Calculated properties

Q: What does DFT-r2SCAN give for Zn substituting for Mn in MnAu5Al (P4/mmm) (1 in 4)?
A: The D(E) averaged from about 0.4 eV below to about 0.4 eV above EF is 0.297 states/eV per atom, the spin polarisation near the Fermi level is -2.38 %, the total magnetic moment per cell is 4.498 μB and the maximum spin magnetic moment on a single atom is 4.521 μB.

Task: estimate the DFT-r2SCAN result for the neutral W_Ru defect (site 1 of 3) in Ru5Mo2W (#42) (32 atoms per supercell).
Answer: D(E) averaged from about 0.4 eV below to about 0.4 eV above EF 0.882 states/eV per atom